Formula	Symmetry	Method	Result
NiTi2S4	#8	r²SCAN	states at the Fermi level per eV per atom of its element (Ni 3d) 0.11; states at the Fermi level per eV per atom of its element (Ti 3d) 0.15; states at the Fermi level per eV per atom of its element (S 3p) 0.023
Y2CoTiO6	P21/c	r2SCAN+U	elastic constant (C44) 111 GPa; elastic constant (C55) 79.6 GPa; elastic constant (C66) 72.2 GPa; elastic constant (C15) -0.5 GPa; elastic constant (C25) -3.0 GPa; elastic constant (C35) 7.5 GPa